Calculated properties

compound	space group	functional	remark	result
cubic Br₆IrKRb₂	Fm3̄m	rev-vdW-DF2	-	directional harmonic mean hole mass ⟨1/mh*⟩⁻¹ 2.314 m_e; G_VRH 8.67 GPa; Young's modulus (Voigt–Reuss–Hill average) 22.64 GPa; C11 48.49 GPa; C12 4.93 GPa; C44 4.15 GPa
orthorhombic O₃Sr	Aea2	BLYP	-	directional harmonic mean hole mass ⟨1/mh*⟩⁻¹ 2.131 m_e
orthorhombic N₃Sc₂Y	Immm	r²SCAN	-	directional harmonic mean hole mass ⟨1/mh*⟩⁻¹ 0.363 m_e; G_VRH 146.6 GPa; Young's modulus (Voigt–Reuss–Hill average) 351.2 GPa; Hill-averaged Poisson ratio 0.198; aggregate compressional wave velocity VP 8.944 km s⁻¹
KBrI2	P63/mmc	GGA-PBEsol	doubtful	directional harmonic mean hole mass ⟨1/mh*⟩⁻¹ 1.686 m_e
rhombohedral ordered Hf₀.₇₅Zr₀.₂₅Cl₂	R3m	r²SCAN+rVV10	-	directional harmonic mean hole mass ⟨1/mh*⟩⁻¹ 0.587 m_e
In2TiCl6	C2/m	LMBJ	doubtful	directional harmonic mean hole mass ⟨1/mh*⟩⁻¹ 0.858 m_e
monoclinic ordered Cs₀.₄Na₀.₆H	C2/m	PBEsol+D3	doubtful	directional harmonic mean hole mass ⟨1/mh*⟩⁻¹ 1.535 m_e
monoclinic ordered Cs₀.₅Rb₀.₅LiZnS₂	C2	r²SCAN+SOC	-	directional harmonic mean hole mass ⟨1/mh*⟩⁻¹ 0.734 m_e
trigonal ordered Mg₀.₇₅Hg₀.₂₅O	P3m1	PBEsol+U	doubtful: the gap is so narrow that the bands may be inverted	directional harmonic mean hole mass ⟨1/mh*⟩⁻¹ 0.582 m_e
Sc2HfO5	C2/c	r²SCAN	doubtful	directional harmonic mean hole mass ⟨1/mh*⟩⁻¹ 2.149 m_e
PbCd3S2Te2	P3m1	TASK	-	directional harmonic mean hole mass ⟨1/mh*⟩⁻¹ 0.413 m_e
orthorhombic Be₂S₅SnZn₂	Imm2	r²SCAN	-	directional harmonic mean hole mass ⟨1/mh*⟩⁻¹ 0.690 m_e
trigonal BaI₆LaNa	P3	WC	doubtful	directional harmonic mean hole mass ⟨1/mh*⟩⁻¹ 0.641 m_e
triclinic ordered KInSi₀.₅Ge₁.₅O₆	P1	r²SCAN	doubtful	directional harmonic mean hole mass ⟨1/mh*⟩⁻¹ 4.468 m_e
tetragonal CaLi₄N₂	I4₁/amd	PBEsol+D3	-	directional harmonic mean hole mass ⟨1/mh*⟩⁻¹ 3.304 m_e
hexagonal AsCsZn	P6̄m2	vdW-DF3-opt2	doubtful: the gap is so narrow that the bands may be inverted	directional harmonic mean hole mass ⟨1/mh*⟩⁻¹ 0.141 m_e
monoclinic ordered Sn₀.₂₅Ge₀.₃₇₅Si₀.₃₇₅	Cm	r²SCAN	-	directional harmonic mean hole mass ⟨1/mh*⟩⁻¹ 0.102 m_e; Γ-point frequency of the computational cell's topmost phonon branch 394.0 cm⁻¹; enthalpy of mixing ΔH_mix from the Cm end members Ge₅Si₃ and Sn₅Si₃ 16.24 meV per atom
monoclinic Al₄N₃P	Cm	DFT-LDA	-	directional harmonic mean hole mass ⟨1/mh*⟩⁻¹ 0.383 m_e; G_VRH 80.54 GPa; Young's modulus (Voigt–Reuss–Hill average) 206.7 GPa; Hill-averaged Poisson ratio 0.283; empirically predicted hardness HV 12.16 GPa
cubic BaLa₂O₄	Fd3̄m	r²SCAN	-	directional harmonic mean hole mass ⟨1/mh*⟩⁻¹ 1.342 m_e
tetragonal BeMg₃O₄	I4̄2m	MS-PBEl	doubtful	directional harmonic mean hole mass ⟨1/mh*⟩⁻¹ 1.125 m_e
rhombohedral Au₃CsP₂Rb₂	R3̄m	PBEsol+D3	-	directional harmonic mean hole mass ⟨1/mh*⟩⁻¹ 0.636 m_e
RbCd2BO3Cl2	R32	HSE	-	directional harmonic mean hole mass ⟨1/mh*⟩⁻¹ 2.126 m_e
LiAgTaNbO6	R3	rSCAN	doubtful	directional harmonic mean hole mass ⟨1/mh*⟩⁻¹ 1.948 m_e
monoclinic Au₂Cl₂CsI	P2₁/m	AM05	doubtful	directional harmonic mean hole mass ⟨1/mh*⟩⁻¹ 1.649 m_e